Simulation summary

Compound & Space group & Case & Method & Remark & Result \\
\hline
Ba₂O₉SrY₄ & R3 & - & DFT-PBEsol & - & static dielectric constant 17.7 \\
AsCa₃F₃ & P2₁/m & - & DFT-HSE06 & - & theoretical smallest direct gap 1.480 eV \\
Zn3Al2S5Se & R3 & -1% biaxial strain in the (0001) plane & MACE-MPA-0 (machine-learned potential) & - & energy relative to the unstrained cell 1.424 meV/atom; mean in-plane stress, positive in tension -1.058 GPa \\
MoRu & Pmmn & - & r2SCAN+rVV10 & - & density of states within about 0.4 eV of the Fermi level 0.907 states/eV per atom \\
L10 RhV & - & - & DFT (LDA) & - & lowest optical phonon at the zone centre (negative if imaginary) 181.4 cm⁻¹ \\
CaRh₄Sn₄Sr₃ & I4mm & - & DFT-r2SCAN & - & density 6.509 g/cm³; mean distance to the nearest neighbour 2.861 Å; lattice constant a 6.402 Å; lattice constant c 14.81 Å; mean distance from Sr to its 8 nearest neighbours 3.306 Å; mean distance from Ca to its 8 nearest neighbours 3.195 Å \\
YScB4 & Immm & - & DFT-r2SCAN & - & electron-phonon coupling constant λ 0.374; electrons' mean free path at 300 K 10.23 nm \\
pyroxene-type BiGaO₃ & - & +1.2% uniaxial strain along [001] & r2SCAN+D4 & - & volume 13.8 Å³ per atom \\
Sr2Pt3Cu & R-3m & - & r2SCAN+SOC & - & density of states within about 0.4 eV of the Fermi level 0.447 states/eV per atom \\
GaN₈Sc₆Y & Cmmm & - & PET-MAD-S 1.6 (machine-learned potential) & - & volume 11.5 Å³ per atom \\
AlCaMgZn & F-43m & at 3 GPa & DFT (LDA) & - & theoretical band gap 0.00 eV \\
Al₂GaNP₂ & Imm2 & - & DFT-r2SCAN & - & formation energy -0.71 eV per atom \\
Y2Cu2Sn2Se5S & P1 & - & BEEF-vdW & doubtful: this method may have relaxed the cell to another structure than the given one & hole mass (harmonic mean over directions) 1.398 m_e \\
alpha-BrNTi & - & - & HSE06+D3(BJ) & - & theoretical smallest direct gap 1.602 eV \\
AsSSe₂Zn & P-1 & - & rVV10 & - & bulk modulus 32 GPa \\
Ta2WN3 & P-62c & - & DFT-r2SCAN & - & density 14.52 g/cm³; mean distance to the nearest neighbour 2.069 Å; lattice constant a 5.179 Å; lattice constant c 5.786 Å; mean distance from the W site to its 6 nearest neighbours 2.155 Å \\
GeTe₃ & P4/mmm & - & SevenNet-0 (machine-learned potential) & without LO-TO splitting & highest zone-center phonon 56 cm⁻¹ \\
Ag4Se3 & I41/amd & - & MACE-MPA-0 (machine-learned potential) & - & formation energy -0.01 eV per atom \\
IrPt & R-3m & - & DFT (LDA) & - & density of states within about 0.2 eV of the Fermi level 1.302 states/eV per atom; mean Fermi velocity 4.985 10⁵ m/s; Drude plasma energy (mean over directions) 8.643 eV; Drude plasma energy (in the basal plane) 8.416 eV; Drude plasma energy (along c) 9.080 eV; resistivity times mean free path, ρλ (mean over directions) 4.154 10⁻¹⁶ Ω m² \\
CrMo₂Ti & P4/mmm & - & DFT-PBEsol & - & formation energy -0.03 eV per atom \\
Cd₅S₂Se₃ & R3m & - & PET-OMAD-S (machine-learned potential) & without LO-TO splitting & highest zone-center phonon 287 cm⁻¹ \\
HfSe₂Te₂Zr & P2/m & - & rVV10 & - & density of states within about 0.2 eV of the Fermi level 0.162 states/eV per atom \\
IrNbO₉W & P3m1 & - & r2SCAN-L & - & theoretical band gap 0.00 eV \\
Y2In2GaN5 & R-3m & - & r2SCAN+rVV10 & - & formation energy -0.82 eV per atom \\